With rev-vdW-DF2, we obtain for Ni/Si-terminated NiSi(010) with S in a subsurface interstitial position (axes b < a < c, 1.7 S atoms/nm², most stable site up to 2.15 Å deep) (remark: metastable, as a structure with a displaced host atom lies over 1 eV lower) a frozen-host frequency of the lowest-lying of the three vibrational modes of the sulfur atom of 267 cm^-1, a S vibrational frequency (second highest of three modes, frozen lattice) of 283 cm^-1 and a vibrational wavenumber of S in the frozen host (highest of its three modes) of 419 cm^-1.